crystal, space group, functional, CIELAB lightness L*, CIELAB red-green coordinate a*, colour coordinate b*, chroma (C*ab)
La2Pt9Zn, Cmmm, r²SCAN, 82, -1, 4, 4